Calculated properties

At the r2SCAN meta-GGA level, Ag1 V1 Zr2 (space group No. 123) shows a mean Bader basin volume (Zr) of 18.0 Å³, a mean Bader basin volume (V) of 18.6 Å³ and a mean Bader basin volume (Ag) of 23.8 Å³.
At the r2SCAN meta-GGA level, Rh4 Ru1 Zr5 (space group No. 123) shows an interband ε2 (0.5 eV) of 62, an interband ε2 (0.75 eV) of 34, an interband ε2 (1 eV) of 23, an interband ε2 (1.25 eV) of 18, an interband ε2 (1.5 eV) of 13 and an interband ε2 (2 eV) of 12.